DFT-r2SCAN predicts that an O atom (bonded to 1 In, 2 Ga and 1 Zn; 3.17 Å from the defect) at an O vacancy holding one H (charge -1; as H on metal; the missing O was bonded to 2 In and 1 Ga; nearest metals Ga at 1.5 Å, In at 1.8 Å, In at 2.3 Å, Zn at 3.1 Å and Zn at 3.2 Å) in InGaZnO₄ (amorphous, quench rate = 3 K/ps) (remark: not checked against measurements; a learned potential made the glass; it may ionize in a larger cell; metals trap two of the electrons, and in HSE06 such forms are almost never as stable as charge +1; without the cell's charged background, about 0.2 eV higher per unit of positive charge; with the core hole its sign may differ) has an initial-state O 1s binding-energy shift (relative to its element's mean in the defect-free film) of 0.55 eV and an initial-state O 1s binding-energy shift (relative to the same atom without the defect) of -0.31 eV.